HfTi3O8 [Immm] | PBEsol (remark: doubtful: the cell and its end members may not have kept one structure) | mixing energy relative to TiO2 and HfO2 in the P42/mnm structure: 17.01 meV/atom
BeZnO2 [P3m1], neutral zinc vacancy (V_Zn), 36-atom supercell, elemental reference states | PBEsol (remark: doubtful: it includes the strain energy of another functional's geometry) | formation enthalpy: 5.61 eV